With HSE06, we obtain for Ca2CuFeO3S (1 0 0) (P4/nmm, No. 129) (7.5 Å film) (remark: doubtful: it includes the strain energy of another functional's geometry) a specific surface energy of 0.74 J/m². With PBEsol, we obtain for the (010) surface of Pd6AuSb2 (C2/m) (4.1 Å film) a specific surface energy of 1.28 J/m². With HSE06, we obtain for the (100) surface of PtCu3 (I4/mmm) (7.4 Å film) (remark: doubtful: it includes the strain energy of another functional's geometry) a specific surface energy of 1.57 J/m². With r2SCAN, we obtain for the (100) surface of Ti3Sn (I4/mmm) (4.0 Å film) a specific surface energy of 1.70 J/m². Calculations on CaPZn (0 0 1) (C2/m, No. 12) (18.8 Å film) with LDA+U (remark: doubtful: it includes the strain energy of another functional's geometry) yield a specific surface energy of 0.62 J/m². With PBEsol, we obtain for Au2SbSn2 (0 1 0) (Cmc2_1, No. 36) (6.3 Å film) a specific surface energy of 0.56 J/m². Calculations on Ag3KTe2 (1 1 0) (C2/m, No. 12) (8.6 Å film) with PBEsol yield a specific surface energy of 0.30 J/m². Calculations on the (001) surface of Au4Al (P213) (6.9 Å film) with N12 (remark: doubtful: it includes the strain energy of another functional's geometry) yield a specific surface energy of 1.10 J/m². With SCAN+rVV10, we obtain for AsNTi2 (11-20) (R3m, No. 160) (9.4 Å film) (remark: doubtful: it includes the strain energy of another functional's geometry) a specific surface energy of 2.11 J/m². With HSE06, we obtain for the (100) surface of CoGe (Pnma) (8.0 Å film) (remark: doubtful: it includes the strain energy of another functional's geometry) a specific surface energy of 0.57 J/m². With r²SCAN+rVV10, we obtain for GeNbNi (0 1 0) (Pnma, No. 62) (7.5 Å film) a specific surface energy of 2.71 J/m². Calculations on Cd2Hg2SSe3 (11-20) (P3m1, No. 156) (6.4 Å film) with PBEsol yield a specific surface energy of 0.26 J/m². With PBEsol, we obtain for the (11-20) surface of BeZn2Te3 (P3m1) (6.3 Å film) a specific surface energy of 0.37 J/m². With vdW-DF-cx, we obtain for Ir5NbTa4 (1 0 1) (P4/mmm, No. 123) (11.3 Å film) (remark: doubtful: it includes the strain energy of another functional's geometry) a specific surface energy of 3.35 J/m². With LAK, we obtain for AuPSr (11-20) (P6_3/mmc, No. 194) (4.3 Å film) (remark: doubtful: it includes the strain energy of another functional's geometry) a specific surface energy of 0.72 J/m². Calculations on the (010) surface of CoPS (P21/c) (13.4 Å film) with vdW-DF3-opt1 (remark: doubtful: it includes the strain energy of another functional's geometry) yield a specific surface energy of 1.78 J/m². Calculations on the (100) surface of Mg2Cd3STe4 (Imm2) (6.7 Å film) with SevenNet-0 (machine-learned potential) yield a specific surface energy of 0.25 J/m². With r²SCAN+SOC, we obtain for In2IrMg4Pt (11-20) (P-6m2, No. 187) (11.5 Å film) (remark: doubtful: it includes the strain energy of another functional's geometry) a specific surface energy of 1.12 J/m². Calculations on Au2MnZn (1 1 0) (Fm-3m, No. 225) (6.6 Å film) with HSE06 (remark: doubtful: it includes the strain energy of another functional's geometry) yield a specific surface energy of 0.92 J/m². With PBEsol, we obtain for Co2Sn3Y3 (0 1 0) (C2/m, No. 12) (4.3 Å film) a specific surface energy of 1.47 J/m². With SevenNet-l3i5 (machine-learned potential), we obtain for the (110) surface of Nb2MoCo (P4/mmm) (8.9 Å film) a specific surface energy of 1.79 J/m². With PBEsol, we obtain for the (10-10) surface of CdSn3Se4 (R-3m) (4.8 Å film) a specific surface energy of 0.30 J/m². Calculations on Fe4Hf5Nb (1 0 1) (P4/mmm, No. 123) (6.1 Å film) with r2SCAN (remark: doubtful: it includes the strain energy of another functional's geometry) yield a specific surface energy of 2.78 J/m². With r²SCAN+D3(BJ), we obtain for N2OTaY (0 1 0) (Pmc2_1, No. 26) (6.1 Å film) (remark: doubtful: it includes the strain energy of another functional's geometry) a specific surface energy of 1.04 J/m².